[r²SCAN + T-matrix] 4H-carborundum (space group P63mc, #186), phosphorus in an interstitial position, 4H structure, net charge +3 (remark: not checked against measurements; the defect's scattering is probably a little low; a charged defect's resonance can depend on the cell's size): lowest phonon scattering resonance frequency (sharp or broad) from phase-shift analysis = 7.4 THz